Computed values

When orthorhombic Co$_{2}$GaAl$_{4}$ (Amm2) is calculated with r²SCAN, the ρ$_{calc}$ is 5.19 g cm⁻³, the energy above the convex hull of competing phases is 8 meV atom⁻¹, the cohesive energy (E$_{coh}$) is 4.18 eV/atom and the electronic density of states at the Fermi level N(E$_{F}$) is 0.12 per eV per atom.